1. NbBO4 (I41/amd): r2SCAN+rVV10 ΔE_f -2.9 eV/atom
2. Cu3GaS4 (I-42m): r2SCAN, harmonic lowest Γ-point optical phonon frequency (r2SCAN, negative if imaginary) 97 1/cm, highest Γ-point phonon frequency without LO-TO splitting (r2SCAN) 347 1/cm, DFT (r2SCAN) frequency of the lowest-lying period-doubling lattice mode (imaginary taken as negative) 67 1/cm, largest imaginary phonon frequency (r2SCAN, given as negative, 0 if none) 0 1/cm, maximum phonon wavenumber at the r2SCAN level 348 1/cm, average phonon frequency (r2SCAN) 213 1/cm
3. TlTeSe2 (P-1): DFT-HSE06 calculated band gap E_g 0.0 eV
4. SrSn3S4 (Pm): DFT-r2SCAN magnetization M 0.0 μ_B/atom
5. NaSi (C2/c): r2SCAN+rVV10 magnetization M 0.0 μ_B/atom
6. CsSbO2 (C2/c): DFT-r2SCAN shear modulus 13 GPa, modulus of elasticity in tension 32 GPa
7. GaPSe2S2 (P222): DFT-HSE06 calculated minimum vertical gap between the valence and conduction bands 3.10 eV, density ρ 2.60 g cm⁻³, energy relative to competing phases 17 meV per atom
8. zircon-type lutetium vanadate (I41/amd): DFT-r2SCAN magnetization M 0.0 μ_B/atom